First-principles data

1. monoclinic ZrO2 in P2_1/c, monoclinic: GGA-PBEsol interatomic distance r(Zr–O) to the 4th closest O atom 2.15 Å, k_stretch(Zr–O) for the 4th nearest O 3.3 eV/Å², interatomic distance r(Zr–O) to the 5th closest O atom 2.17 Å, k_stretch(Zr–O) for the 5th nearest O 3.3 eV/Å², interatomic distance r(Zr–O) to the 6th closest O atom 2.23 Å, k_stretch(Zr–O) for the 6th nearest O 1.7 eV/Å²
2. monoclinic HfO2 in P21/c, Zr on Hf's site, neutral: GGA-PBEsol nearest-neighbor Zr–O distance 2.04 Å, spring constant for stretching between zirconium and the closest oxygen atom 7.0 eV/Å², interatomic distance r_Zr–O (2nd nearest O) 2.05 Å, k_stretch(Zr–O) for the 2nd closest O atom to Zr 6.4 eV/Å², interatomic distance r(Zr–O) to the 3rd closest O atom 2.14 Å, Zr–O bond-stretching force constant k (3rd closest O atom) 4.2 eV/Å²
3. beta-Ga2O3 in C2/m, monoclinic, Zr incorporated on the Ga sublattice, charge state +1, on the octahedral gallium site: r²SCAN zirconium–oxygen distance for the 2 closest oxygen neighbors 2.02 Å, Zr–O stretching force constant for the 2 nearest O neighbors 11.5 eV/Å², interatomic distance r(Zr–O) to the 3rd closest O atom 2.04 Å, Zr–O bond-stretching force constant k (3rd closest O atom) 9.9 eV/Å², interatomic distance r(Zr–O) to the 4th closest O atom 2.13 Å, k_stretch(Zr–O) for the 4th nearest O 5.7 eV/Å²